Simulation summary

formula & symmetry & case & functional & result \\
\hline
F$_{3}$H$_{2}$P & Cmcm & at 2 GPa & RS-DDH & calculated minimum vertical band gap 11.43 eV \\
N$_{2}$NbTa & Pmc2$_{1}$ & - & PBEsol+DMFT & largest screened d-shell local moment in the paramagnetic phase 0.033 Bohr magnetons; largest instantaneous d-shell moment m$_{inst}$ 1.584 Bohr magnetons; QP mass enhancement 1.049 \\